Simulation summary

ZrC in Fm-3m, no. 225, neutral carbon vacancy defect, chemical potentials bounded by the elemental phases or spontaneous vacancy formation, competing compounds not considered by r2SCAN (remark: not checked against measurements) => E_f (Zr-rich) 0.00 eV, E_f (C-rich) 1.14 eV
RuCl(CO)2 adsorbed on Ru(0001) by optB88-vdW//rev-vdW-DF2 (remark: the same calculation in rev-vdW-DF2 missed its lab check) => ΔEf (vs. Ru(s), CH4(g), H2O(g), HCl(g), H2(g)) 1.33 eV
NH2 adsorbed on Mo(110) already carrying 7.1 F adatoms per square nanometre, lateral cell area: 1.12 nm² by RPBE//rev-vdW-DF2 (remark: the same calculation in rev-vdW-DF2 missed its lab check on clean surfaces) => reaction energy of formation from gaseous NH3 and gaseous H2 -0.37 eV, weakening of adsorption relative to the clean surface (positive if weaker) 0.36 eV
Rh(cyclo-CCHCHCHCH)(CH2CHCHCH2) adsorbed on the Rh(211) surface by r2SCAN+rVV10//rev-vdW-DF2 (remark: the same calculation in rev-vdW-DF2 missed its lab check; the slab's lower magnetic state isn't used) => formation energy, ΔE_form, using solid Rh, CH4 gas and H2 gas as references 7.35 eV